compound & symmetry & case & theory & mass-weighted displacement ΔQ between the charge states (-1/-2) [amu^½ Å] & largest displacement of an atom between the charge states (-1/-2) [Å] \\
\hline
monoclinic HfO2 & P21/c & Ti on Hf's site, net spin 1 μB at charge -1 and 2 μB at charge -2 & hybrid DFT (HSE06) & 1.44 & 0.12 \\